DFT results

Calculations on Sc8Fe3RuPd4 in I4/mmm with PBEsol+DMFT yield a highest long-lived on-site d-electron moment in the paramagnetic (PM) phase of 0.188 Bohr magnetons, a max. instantaneous d moment of 1.676 Bohr magnetons and a quasiparticle mass enhancement of 1.154.

Calculations on InAl5P2As4 in P3m1 (-0.5% biaxial strain in the (0001) plane) with r²SCAN+D3(BJ) yield an effective mass of electrons of 0.34 m0.

With PET-MAD-S 1.6+D3(BJ) (machine-learned potential), we obtain for HI3 in P21/m (remark: without LO-TO splitting) a highest phonon wavenumber at q = 0 (without LO–TO splitting) of 2209 cm^-1.

Calculations on V2Cu in Fmmm (+2.4% biaxial strain in the (001) plane) with DFT-r2SCAN yield a mean Fermi velocity ⟨v_F⟩ of 3.427 10⁵ m/s, a ΔE vs. the undeformed cell of 10.72 meV per atom and a mean biaxial stress (tension positive) of 5.947 GPa.

Calculations on RuGaCl6 in R-3 with DFT-HSE06 yield a calculated E_g of 1.6 eV.

With SevenNet-l3i5 (machine-learned potential), we obtain for Cr8Co in I4/mmm (-2.4% uniaxial strain along [100]) a ΔE vs. the undeformed cell of 2.884 meV per atom and a uniaxial tensile stress (negative in compression) of -3.424 GPa.

With DFT-r2SCAN, we obtain for Au2ZnGeS2Se2 in Fmm2 a theoretical density of 6.869 g/cm³, a mean NN distance of 2.363 angstrom, a cell parameter a of 7.669 angstrom, a lattice parameter b of 8.024 angstrom and an average nearest-neighbor distance at the 4-coordinate Au site of 2.541 angstrom.

With BEEF-vdW, we obtain for Bi2SbGaS6 in R3m (at 3 GPa) a calculated E_g of 0.4 eV.